First-principles data

- Ru-doped Σ7(111) twist grain boundary in fcc Cu, solute concentration at the boundary of 1 atom/1.16 nm²: RPBE (remark: the same calculation in r2SCAN missed its lab check) minimum segregation energy over all sites, relative to a substitutional site in bulk Cu (negative if bound) 0.04 eV